Computed values

| Compound | Space group | Functional | Remark | Energy of mixing from Sr2AgZn and La2AgZn in the Amm2 structure [meV/atom] |
|---|---|---|---|---|
| SrLaAgZn | Pm | vdW-DF2 | doubtful: it includes the strain energy of another functional's geometry | 5.494 |